Task: estimate the DLPNO-CCSD(T)/CBS//B3LYP-D4 plus ωB97M-V/SMD solvation result for Si–N bond cleavage by aqueous HF2⁻ in the silicon nitride cluster model Si(NH2)2F-NHSiH3 (no further explicit waters, etchant at 1 mol/L, associative path) (remark: this method missed its lab check; with so few waters the separated reactants lie too high, so the etchant seems too reactive).
Answer: ΔG(separated reactants → product complex) at 25 °C -54.3 kJ mol⁻¹